First-principles data

1. strontium tin sulfide (Sr2SnS3) (#71), electron transport: HSE06+SOC Seebeck coefficient at 300 K and a carrier concentration of 1e+18 cm⁻³ -521 μV/K, Seebeck coefficient at 300 K and a carrier concentration of 1e+19 cm⁻³ -326 μV/K, Seebeck coefficient at 300 K and a carrier concentration of 1e+20 cm⁻³ -147 μV/K, Seebeck coefficient at 300 K and a carrier concentration of 1e+21 cm⁻³ -44 μV/K